* YCoRh$_{2}$Ga$_{4}$ (R$\bar{3}$m, rhombohedral): r2SCAN Y 4d orbital occupancy per atom 2.1, occupied Y 4d band center relative to the Fermi level -2.10 eV, Co 3d orbital occupancy per atom 7.9, occupied Co 3d band center relative to the Fermi level -1.91 eV, Rh 4d orbital occupancy per atom 8.4, occupied Rh 4d band center relative to the Fermi level -2.78 eV
* La$_{2}$Pd$_{4}$Au$_{2}$Ge (I4/mmm, tetragonal): r2SCAN unscreened Drude plasma energy 4.43 eV, smallest principal value of unscreened ħω_p 3.76 eV, lowest plasmon energy 10.57 eV, plasmonic quality factor −ε$_{1}$/ε$_{2}$ at 633 nm 0.31, percentage of solar radiation absorbed by an opaque slab 41 %, visible light transmittance of a 10 nm film 34 %